compound & symmetry & case & functional & onset of strong absorption (10 per μm) [eV] & reflectance at 589 nm [%] & refractive index at 589 nm & extinction coefficient at 589 nm & refractive index at 193 nm & extinction coefficient at 193 nm \\
\hline
PbS3 & P21/m & at 1.5 GPa & r2SCAN+rVV10 & 1.118 & 44.87 & 3.298 & 2.335 & 1.684 & 1.728 \\